DFT results

MgPtPdAg [Pmmm], neutral Pt vacancy, 32-atom cell by HSE06 → average DOS within approximately ±0.4 eV of the Fermi level 0.265 states/eV per atom
monoclinic Cu4GaGe [C2/m], neutral Ga-on-Cu antisite defect (GaCu) (next to 7 Cu, 4 Ga and 1 Ge), supercell of 24 atoms by HSE06 → average DOS within approximately ±0.4 eV of the Fermi level 0.175 states/eV per atom
YCoRuGe2 [I-4m2] by WC → average DOS within approximately ±0.4 eV of the Fermi level 0.503 states/eV per atom
monoclinic La3Pt4Zn4 [C2/m], Ga replacing Zn (GaZn), site fraction 1/12 by HSE06 → average DOS within approximately ±0.4 eV of the Fermi level 0.433 states/eV per atom